First-principles data

With r2SCANh, we obtain for the copper zinc oxide CuZn$_{26}$O$_{27}$ in I4/mmm (remark: the magnetic order is undecided) a magnetic moment of 0.0 Bohr magnetons per atom.

With PBEsol, we obtain for Lu$_{2}$O$_{2}$Te in Pmmn a mass per unit volume of 9.01 g/cm³ and an energy above the lowest-energy combination of other phases of 37 meV per atom.